Computed values

SevenNet-l3i5 (machine-learned potential) predicts that a neutral Ni-on-Ta antisite in Ta2Pd9Ni (space group P4/mmm) (48-atom cell, from the pure elements) has a formation enthalpy of 1.50 eV. HSE predicts that the (11-20) surface of SrZn2 (space group P6/mmm) (11.1 Å film) has a work function of 2.99 eV. GGA-PBEsol predicts that the (001) ε1-copper germanide surface (space group Pmmn, #59) (13.5 Å thick) has a work function of 4.62 eV. Measurements on Cu3Ge (Pmmn) find a work function of 4.47 eV (epitaxial film on sapphire, average value, Kelvin probe force microscopy). GGA-PBEsol gives Ag3SnSe3 (space group R-3, #148) a DOS near E_F (about ±0.4 eV) of 0.313 states/eV per atom. HSE gives the (010) surface of HfCoAs (space group Pnma) (9.4 Å film) a DOS near E_F (about ±0.2 eV) of 0.361 states/eV per atom. HSEsol predicts that the (010) Sc6SiSe3S2 surface (space group C2/m, #12) (16.8 Å thick) (remark: doubtful: it includes the strain energy of another functional's geometry) has an E_surf of 1.09 J m-2. GGA-PBEsol predicts that Mn-site Fe in φ-Mn3Al10 (1 out of 6) has a DOS near E_F (about ±0.4 eV) of 0.507 states/eV per atom, a spin polarization near E_F of 4.16 %, a total spin moment per cell of 4.803 Bohr magnetons and a maximum atom-resolved spin moment of 1.105 Bohr magnetons. GGA-PBEsol gives Ir-site Pt in D019 WIr3 (space group P63/mmc, #194) (1 out of 18) a DOS near E_F (about ±0.4 eV) of 0.587 states/eV per atom. HSE gives a neutral Ca-site vacancy in Sr2CaSbBr3 (space group P4/mmm, #123) (28-atom supercell, referenced to the pure elements) (remark: doubtful: it includes the strain energy of another functional's geometry) a formation enthalpy of 4.64 eV. r²SCAN predicts that Ni-site Fe in ε-FeSi-type nickel monosilicide (1 out of 16) has a lattice parameter a of 4.454 Å, an average distance from the dopant site to its 7 nearest neighbors of 2.350 Å and a lattice volume change on a per-atom basis of -0.744 %. GGA-PBEsol predicts that Sc6Al2CO (space group Fm-3m, #225) has a DOS near E_F (about ±0.4 eV) of 0.454 states/eV per atom. r2SCAN+rVV10 predicts that a neutral Al vacancy in AlB3N4 (space group P-43m) (64-atom cell) has a total spin moment per cell of 3 Bohr magnetons and a maximum atom-resolved spin moment of 0.496 Bohr magnetons.